[r2SCAN] GaAs, Sb_Ga, q = 0 (remark: such values missed their lab check; one k-point can split like atoms by about 0.3 eV): average initial-state As 3d core-level shift (CLS, binding-energy scale) from pristine bulk for 3 atoms in the shell 2.7 Å from the defect center, lower in value of the shell's 2 environments = -0.14 eV, initial-state As 3d core-level binding energy shift relative to the pristine crystal for an atom 2.7 Å from the defect center (higher value of 2 inequivalent site types at that distance) = 0.34 eV